PdCoSi4 (P4/mmm), Fe substituting for Pd, 1 in 4 by LAK (remark: doubtful: it includes the strain energy of another functional's geometry) → substitution energy E_sub 0.5 eV
In2Cu3ScO6(010) surface (C2/m, monoclinic), 14.8 Å film by GGA-PBEsol → conduction band minimum below the vacuum level 3.7 eV
Ag2Cu2SO (Cmm2, orthorhombic) by BLYP → cell volume per atom 21 A^3/atom
AlIn2P3(10-10) surface (P-3m1, trigonal), 9.9 Å film by r²SCAN → WF 4.5 eV